DFT results

- AgIn (space group P-3m1, #164), (0001)-plane biaxial strain: +3%, cell clamped out of plane: GGA-PBE calculated band gap 0.00 eV
- InSbTe$_{2}$Se, freestanding sheet, same cell size and shape as BiSbTe$_{2}$Se: HSE calculated band gap 0.81 eV
- ordered Sc$_{0.5}$Al$_{0.5}$N (space group P4/mmm, #123), (110)-plane biaxial strain: +1%: GW (G0W0 from PBE) calculated band gap 1.72 eV
- rocksalt ZrN, (001)-plane biaxial strain: +2%: vdW-DF-cx calculated band gap 0.00 eV; vs measured: unstrained ZrN (NaCl type, Fm-3m): band gap = 0 eV (a metal, no gap)